DFT results

When the reaction [Ga(NH3)3(H2O)3]³⁺ ⇌ [Ga(NH3)3(OH)(H2O)2]²⁺ + H⁺ in aqueous solution is calculated with PBE0-D3(BJ)/SMD//B3LYP-D4 with 12 explicit outer waters (remark: the same calculation in ωB97M-V/SMD missed its lab check; the method's mean absolute error on like measurements is 2.2 log units), the ionisation constant pKa at 25 °C is 1.5.

We ran PBE0-D3(BJ)/SMD//B3LYP-D4 with 12 explicit outer waters on the solution-phase equilibrium [Pb(NO3)(H2O)4]⁺ ⇄ [Pb(NO3)(OH)(H2O)3] + H⁺ (solvent: water) (ligand, in any protonation state: nitrate) (remark: the same calculation in ωB97M-V/SMD missed its lab check; the method's mean absolute error on like measurements is 2.2 log units) and found that its ionisation constant pKa at 25 °C is 3.4.

When the acid ionization [Sn(OH)2(H2O)](aq) ⇌ H⁺(aq) + [Sn(OH)3]⁻(aq) is calculated with ωB97M-V/C-PCM//B3LYP-D4 with no outer waters and a literature proton hydration energy (remark: the same calculation in ωB97M-V/SMD missed its lab check), the ionisation constant pKa at 25 °C is 7.3.

When the aqueous equilibrium [Bi(C3H4N2)(H2O)7]³⁺ ⇌ [Bi(C3H4N2)(OH)(H2O)5]²⁺ + H2O + H⁺ (ligand, in any protonation state: imidazole) is calculated with ωB97M-V/SMD//B3LYP-D4 with 12 explicit outer waters (remark: this method missed its lab check; the method's mean absolute error on like measurements is 1.6 log units), the ionisation constant pKa at 25 °C is 2.0 and the ΔrG⦵(25 °C) is 11.3 kJ mol⁻¹.

We ran ωB97M-V/SMD//B3LYP-D4 with 12 explicit outer waters on the conversion of aqueous [Ba(NH3)(H2O)8]²⁺ to [Ba(NH3)(OH)(H2O)5]⁺ and H⁺ accompanied by loss of 2 H2O molecules (remark: this method missed its lab check; the method's mean absolute error on like measurements is 1.6 log units) and found that its ionisation constant pKa at 25 °C is 14.4 and its ΔrG⦵(25 °C) is 82.0 kJ mol⁻¹.

We ran DLPNO-CCSD(T)/CBS//B3LYP-D4 plus ωB97M-V/SMD solvation with no outer waters and a literature proton hydration energy on the solution-phase equilibrium [Co(OH)2(H2O)4]⁺ ⇄ [Co(OH)3(H2O)3] + H⁺ (solvent: water) (remark: the same calculation in ωB97M-V/SMD missed its lab check; the method's mean absolute error on like measurements is 4.4 log units; a large T1 diagnostic) and found that its ionisation constant pKa at 25 °C is 6.5.

We ran DLPNO-CCSD(T)/CBS//B3LYP-D4 plus ωB97M-V/SMD solvation with no outer waters and a literature proton hydration energy on the aqueous equilibrium [Pd(OH)2(H2O)4]²⁺ ⇌ [Pd(OH)3(H2O)3]⁺ + H⁺ (remark: the same calculation in ωB97M-V/SMD missed its lab check; the method's mean absolute error on like measurements is 4.4 log units) and found that its ionisation constant pKa at 25 °C is -8.5.

We ran r2SCAN-D4/SMD//B3LYP-D4 with no outer waters and a literature proton hydration energy on the aqueous equilibrium [Cu(C2O4)(H2O)4] ⇌ [Cu(C2O4)(OH)(H2O)2]⁻ + H2O + H⁺ (ligand, in any protonation state: oxalate) (remark: the same calculation in ωB97M-V/SMD missed its lab check; the method's mean absolute error on like measurements is 4.0 log units) and found that its ionisation constant pKa at 25 °C is 8.2.

When the acid dissociation [Cu(C2H8N2)(H2O)3]²⁺ ⇌ [Cu(C2H8N2)(OH)(H2O)2]⁺ + H⁺ in water (ligand, in any protonation state: ethylenediamine) is calculated with PBE0-D3(BJ)/SMD//B3LYP-D4 with 12 explicit outer waters (remark: the same calculation in ωB97M-V/SMD missed its lab check; the method's mean absolute error on like measurements is 2.2 log units), the ionisation constant pKa at 25 °C is 6.2.

We ran ωB97M-V/SMD//B3LYP-D4 with 12 explicit outer waters on the acid dissociation [Ga(H2PO4)(H2O)5]²⁺ ⇌ [Ga(H2PO4)(OH)(H2O)4]⁺ + H⁺ in water (ligand, in any protonation state: phosphate) (remark: this method missed its lab check; the method's mean absolute error on like measurements is 1.6 log units) and found that its ionisation constant pKa at 25 °C is 6.2 and its ΔrG⦵(25 °C) is 35.5 kJ mol⁻¹.

We ran ωB97M-V/SMD//B3LYP-D4 with 12 explicit outer waters plus a DLPNO-CCSD(T) correction found without them on the reaction [CdF(H2O)5]⁺ ⇌ [CdF(OH)(H2O)3] + H2O + H⁺ in aqueous solution (remark: the same calculation in ωB97M-V/SMD missed its lab check; the method's mean absolute error on like measurements is 1.9 log units) and found that its ionisation constant pKa at 25 °C is 10.7.

When the conversion of aqueous [Sr(NH3)(H2O)8]²⁺ to [Sr(NH3)(OH)(H2O)5]⁺ and H⁺ accompanied by loss of 2 H2O molecules is calculated with r2SCAN-D4/SMD//B3LYP-D4 with no outer waters and a literature proton hydration energy (remark: the same calculation in ωB97M-V/SMD missed its lab check; the method's mean absolute error on like measurements is 4.0 log units), the ionisation constant pKa at 25 °C is 15.4.

We ran PBE0-D3(BJ)/SMD//B3LYP-D4 with 12 explicit outer waters on the aqueous equilibrium [Cu(C2H7NO)(H2O)]⁺ ⇌ [Cu(C2H7NO)(OH)] + H⁺ (ligand, in any protonation state: ethanolamine) (remark: the same calculation in ωB97M-V/SMD missed its lab check; the method's mean absolute error on like measurements is 2.2 log units) and found that its ionisation constant pKa at 25 °C is 4.7.

When the acid dissociation [In(HO2)(H2O)5]²⁺ ⇌ [In(HO2)(OH)(H2O)4]⁺ + H⁺ in water (ligand, in any protonation state: peroxide) is calculated with ωB97M-V/SMD//B3LYP-D4 with no outer waters and a literature proton hydration energy (remark: this method missed its lab check; the method's mean absolute error on like measurements is 4.1 log units), the ionisation constant pKa at 25 °C is -0.6 and the ΔrG⦵(25 °C) is -3.3 kJ mol⁻¹.

When the acid ionization [MoO2(C3H3O4)(OH)(H2O)](aq) ⇌ H⁺(aq) + [MoO2(C3H2O4)(OH)(H2O)]⁻(aq) (ligand, in any protonation state: malonate) is calculated with ωB97M-V/SMD//B3LYP-D4 with no outer waters and a literature proton hydration energy (remark: this method missed its lab check; the method's mean absolute error on like measurements is 4.1 log units), the ionisation constant pKa at 25 °C is -3.3 and the ΔrG⦵(25 °C) is -18.8 kJ mol⁻¹.

When the uptake of one H2O molecule by [NbO(C2H3O2)(OH)2(H2O)](aq) yielding [NbO(C2H3O2)(OH)3(H2O)]⁻(aq) plus H⁺(aq) (ligand, in any protonation state: acetate) is calculated with LC-ωPBE-D3(BJ)/SMD//B3LYP-D4 with no outer waters and a literature proton hydration energy (remark: the same calculation in ωB97M-V/SMD missed its lab check; the method's mean absolute error on like measurements is 4.1 log units), the ionisation constant pKa at 25 °C is 7.1.